We ran DFT-r2SCAN on the 18 Zn atoms in a-In–Ga–Zn–O with cation ratio In:Ga:Zn = 1:2:1 (quenched structure 1, no defects) (remark: not checked against measurements; a learned potential made the glass) and found that its initial-state Zn 1s XPS shift (std. dev. over atoms) is 0.23 eV, its initial-state min(EB) − ⟨EB⟩ for Zn 1s is -0.33 eV and its max. initial-state Zn 1s BE shift (vs. the mean of these Zn atoms) is 0.54 eV.

When a surface O atom (bonded to 3 Hf, and to Hf of the adsorbate; 0.2 Å below the adsorbate-free surface's top heavy atom) beside the adsorbed product of the step HfCl4 → HfCl3* + Cl* on pristine monoclinic HfO2(-111) (at a coverage of 0.76/nm²) is calculated with r²SCAN ΔSCF on r²SCAN+rVV10 geometries (remark: its lab check passed, but had no case like this; the product may have lower forms), the BE(O 1s) relative to E_vac of the surface prior to adsorption (single-line experimental calibration) is 535.99 eV, the O 1s CLS relative to the substrate component is 0.50 eV, the O 1s CLS in the initial-state approximation, relative to the substrate peak is 0.46 eV and the core-hole screening contribution to the O 1s BE shift relative to the substrate signal is 0.04 eV.

When substitutional arsenic on the indium site in c-indium(III) oxide (charge +2, on the In site with 6 O at 2.18 Å, atom: In with 6 O at 2.10 to 2.35 Å, 3.3 Å from the defect) is calculated with DFT-r2SCAN, the ground-state partial charge on indium from Bader analysis is 1.92 e and the Bader charge difference Δq of In (defective minus pristine crystal) is -0.01 e.

When the gas-phase reaction HfCl2(NH2)2 → HfCl(NH2)2 + Cl is calculated with PBE0-D3(BJ), the Hf-Cl bond length to the leaving ligand in the reactant is 2.344 Å, the overall Wiberg-Mayer bond order between the leaving ligand and the rest of the complex is 0.97, the inverse compliance constant of the breaking bond is 227 N/m, the q_Bader(leaving ligand) in the reactant is -0.67 e and the electronic dissociation energy to frozen fragments is 544 kJ mol⁻¹.

When the aqueous equilibrium [Sb(OH)3] + NH2OH ⇌ [Sb(NH2OH)(OH)3] (ligand, in any protonation state: hydroxylamine) is calculated with ωB97M-V/SMD//B3LYP-D4 with 12 explicit outer waters (remark: not checked against measurements, and ωB97M-V/SMD's mean absolute error on binding constants is 1.8 log units), the base-10 logarithm of the equilibrium constant at 25 °C is 1.7 and the ΔG°_rxn(25 °C) is -9.7 kJ mol⁻¹.

We ran r²SCAN+rVV10 on a C atom (in C12H13Ru; bonded to 2 C and Ru, and to Ru of the surface) of reacted (benzene)(1,3-cyclohexadiene)ruthenium (split into C12H13Ru (on Al and Ru) and H (on Ru)) on bare RuAl (110) substrate (at a coverage of 1.00/nm²) (remark: other products may be lower) and found that its shortest C–C bond length is 1.43 Å, its maximum C–C bond length is 1.45 Å, its r(C-Ru) is 2.27 Å, its adsorbate–surface C–Ru bond length is 2.08 Å and its vertical position with respect to the top non-H surface atom prior to adsorption is 1.9 Å.

When H interstitial close to the Si(001)/Si4O5N2 interface (depth 0.1 Å in Si (interface 1), bonded to 1 N in charge state +1 and to 1 Si in charge state -1) is calculated with DFT-r2SCAN (remark: one site in one model; one charge is only metastable; the same calculation in HSE06 missed its lab check), the E(+1/0) − EV, with EV of Si is 1.17 eV and the E(+1/-1) − EV, with EV of Si is 0.77 eV.

When the gas-phase dissociative ionization e⁻ + P(tBu)Cl2 → PCl2 + tBu⁺ + 2 e⁻ is calculated with CCSD(T)//ωB97X-D3(BJ) (remark: not checked against measurements), the thermochemical threshold at 0 K is 9.65 eV.

We ran r²SCAN+rVV10 on the reaction AlI3* → AlI3(g) at the added Al atom (originally bonded to 5 F) on α-AlF3 (01-12) surface with one additional AlF3 unit on it (lateral cell area of 1.92 nm²) (remark: not checked against measurements; a state may be metastable) and found that its etch product desorption energy is 2.72 eV.

When the reaction W(N(CH3)2)* → W(CH3NCH2)* + H* on W(110) is calculated with harmonic transition-state theory on optB88-vdW//rev-vdW-DF2 (remark: the same calculation in rev-vdW-DF2 missed its lab check on barriers), the log10 k_fwd (s⁻¹) at 200 °C is 7.0, the log10 k_fwd (s⁻¹) at 300 °C is 8.1, the log10 k_fwd (s⁻¹) at 400 °C is 8.9 and the log10 kb (s⁻¹ per site, unit coverages) at 300 °C is 2.2.

When a cluster of 6 Mo atoms on the clean (100) surface of distorted cubic TaN is calculated with DFT-PBEsol (remark: a soft, vacancy-free slab, unlike the real crystal; the same calculation in r2SCAN+rVV10 missed its lab check; reactions weren't searched for, so a lower one may exist), the relative energy of the surface-bond-cleaving geometry versus the lowest-lying intact geometry is -0.58 eV.

We ran DD-RSH-CAM on substitutional boron on the oxygen site in hafnium silicate in I41/amd and found that its (+1/-1) transition level above the valence band is 5.77 eV, its (+1/-1) transition level below the conduction band is 3.10 eV, its (-1/-2) double acceptor level above the valence band is 6.59 eV, its (-1/-2) double acceptor level below the conduction band is 2.28 eV, its (-2/-3) triple acceptor level above the valence band is 6.89 eV and its (-2/-3) triple acceptor level below the conduction band is 1.97 eV.

We ran HSE06 on r²SCAN geometries on an O atom (bonded to 2 In and 1 Zn; 3.58 Å from the defect) at interstitial H (charge -1; as a hydroxyl; nearest metals Ga at 2.3 Å, Ga at 2.8 Å, In at 2.9 Å, Zn at 2.9 Å and In at 3.3 Å) in a-In–Ga–Zn–O with cation ratio In:Ga:Zn = 2:2:1 (remark: such values missed their lab check; a learned potential made the glass; metals trap two of the electrons, and in HSE06 such forms are almost never as stable as charge +1; includes a lasting rearrangement of the glass) and found that its nuclear quadrupole coupling constant C_Q of ¹⁷O is 6.07 MHz.

We ran r²SCAN-D4/SMD//B3LYP-D4 on HF-mediated Sn–O bond scission in the SnO2 model cluster Sn(OH)3-OSn(OH)3 in water (no further explicit waters, etchant at 1 mol/L, a path on which the metal first binds the new group) (remark: this method missed its lab check; includes the metal's uptake of water; the metal may hold too few waters; forms with a further bridge, which can be much lower, were left out) and found that its Gibbs free energy of the reactant complex relative to the separated reactants at 25 °C is -7.7 kJ mol⁻¹, its free energy of intermediate 1 (bond not yet cleaved, new ligand other than water bound to the metal) at 25 °C with respect to the separated reactants is -59.9 kJ mol⁻¹, its ΔG of TS2 vs. separated reactants (H transfer, 25 °C) is -3.1 kJ mol⁻¹, its ΔG of the second intermediate vs. separated reactants (bond intact, new ligand other than H2O on the metal, 25 °C) is -54.2 kJ mol⁻¹, its Gibbs free energy change from the isolated reactants to transition state 3 (tin–oxygen bond scission) at 25 °C is -9.6 kJ mol⁻¹ and its relative free energy of the product complex (PC) at 25 °C, with the sum of the isolated reactants set to zero is -15.0 kJ mol⁻¹.

We ran HSE06 ΔSCF on r²SCAN+rVV10 geometries on a C atom (in a molecule with no bond to the surface; bonded to 3 H and C) of intact adsorbed EtI on amorphous SiO2 surface at a coverage of 4.1 OH per nm² (at a coverage of 0.69/nm²) (remark: its lab check passed, but had no case like this; one small patch, and a learned potential made the glass; the surface is metastable, as it has a lower form) and found that its BE(C 1s) relative to E_vac of the surface prior to adsorption (single-line experimental calibration) is 290.23 eV.

When the reaction CH2* → CH* + H* on Al-terminated Al3Ti(110) is calculated with rev-vdW-DF2, the carbon-hydrogen distance in the activated complex (bond being broken) is 1.67 Å, the imaginary frequency of the transition state (magnitude, rigid slab) is 851 cm⁻¹, the q_ads(TS), net Bader charge is -2.13 e and the ΔZPE‡ (forward) is -0.13 eV.

We ran r²SCAN on HSE06 geometries on a zinc antisite on the gallium site in IGZO in P2/m (Ga and Zn ordered in rows, charge 0, spin 1/2, about Cs symmetry, nucleus: O with 1 Zn at 2.00 Å and 3 In at 2.16 to 2.17 Å, 2.89 Å from the atom with the most spin, mean of 2 alike) and found that its local spin population from Voronoi analysis is 0.045 electrons.

We ran ωB97M-V//ωB97X-D3(BJ) on the gas-phase dissociation W(CO)4(N2)⁺ → W(CO)4 + N2⁺ (remark: not checked against measurements; far from the other functionals) and found that its ΔE_diss(0 K) is 9.21 eV.

When an In atom (bonded to 5 O; 2.15 Å from the defect) at an O vacancy (charge +2; the missing O was bonded to 4 In; nearest metals In at 2.1 Å, In at 2.2 Å, In at 2.3 Å, In at 2.3 Å and In at 3.4 Å) in a-InZnO (In:Zn = 5:1) is calculated with LAK on r²SCAN geometries (remark: such values missed their lab check, which had only other elements; a learned potential made the glass; includes a lasting rearrangement of the glass), the ¹¹⁵In NMR quadrupolar coupling parameter C_Q is 239 MHz.

When monoclinic HfO2 (P21/c) alloyed with Gd and Nb at 12.5% and 12.5% of the metal sites, respectively (fully relaxed, single Hf24Gd4Nb4O64 SQS) is calculated with DFT (LDA) (remark: not checked against measurements), the relative energy with respect to the ferroelectric Pca2_1 phase is -24.4 meV per formula unit.

When an extra Mg atom in silicon-rich hydrogenated amorphous silicon nitride (SiN:H) with 13% H (charge 0, mean over cells' lowest sites) is calculated with PBEsol on r²SCAN geometries (remark: not checked against measurements; the glass is a bond-switching model), the solution energy relative to bulk Mg is -0.08 eV and the solution energy with a gas-phase Mg atom as reference is -1.80 eV.

When the reaction Si-O + HCl → Si-Cl + H-O of one molecule with one Si-O bond in organosilicate glass (SiCOH) with one methyl group to three Si (modelled as Si30C10O55H30) (at one 1.63 Å bond picked as typical, with the attacked Si bonded to 3 O and 1 C, and the leaving O to 2 Si at an angle of 144° to the bond, at the transition state) is calculated with r²SCAN+rVV10 (remark: the glass is a bond-switching model; the highest of 2 saddles), the attacked-Si Bader charge is 3.05 e, the AIM charge on the departing oxygen atom is -1.49 e, the Bader charge q of the Cl from the incoming molecule is -0.77 e and the Bader charge q(H) of the transferred atom is 0.66 e.

When the gas-phase reaction Ga(iPr)Cl2 → GaHCl2 + propene is calculated with transition-state theory on CCSD(T)//PBE0-D3(BJ) (remark: not checked against measurements), the log10 k_uni (s⁻¹) in the high-pressure limit at 200 °C is -9.0, the log10 k_uni (s⁻¹) in the high-pressure limit at 300 °C is -5.1 and the log10 k_uni (s⁻¹) in the high-pressure limit at 400 °C is -2.4.

When gaseous SiH2 (name: silylene) is calculated with PBE0-D3(BJ)//ωB97X-D3(BJ) (remark: not checked against measurements), the vertical EA is 1.20 eV and the vertical detachment energy of the anion is 1.22 eV.